GeNb [No. 198] | r2SCAN | position of the reflectivity dip: 420 nm | reflectance at the dip minimum: 43 %